Formula; Symmetry; Method; Remark; Photon energy at which the absorption coefficient reaches 1 μm⁻¹ [eV]
orthorhombic MgGeN2; Pna21; r²SCAN with independent particles and HSE06's gap, where absorption reaches 1 per μm; -; 4.25
Ca2BiO2(AsO4); Cmc21; r²SCAN with independent particles and HSE06's gap, where absorption reaches 1 per μm; 0.43 eV above the gap; 4.97
PbTiB2O6; R-3, No. 148; r²SCAN with independent particles and HSE06's gap, where absorption reaches 1 per μm; by direct transitions alone, 0.19 eV above the indirect gap; 4.28
RbAs; P212121, No. 19; r²SCAN with independent particles and HSE06's gap, where absorption reaches 1 per μm; -; 1.27
KYW2O8; C2/m; r²SCAN with independent particles and HSE06's gap, where absorption reaches 1 per μm; -; 5.28